Computed values

Formula & Space group & Method & B_0 [GPa] \\
\hline
Pb2NdAl3O8 & Pn-3m & r2SCAN meta-GGA & 107 \\
CuInSn & F-43m & r2SCAN meta-GGA & 73 \\
double perovskite Gd2ZnTiO6 & - & r2SCAN meta-GGA & 183 \\
CaLa2Bi2 & P4/mbm & r2SCAN+rVV10 & 50 \\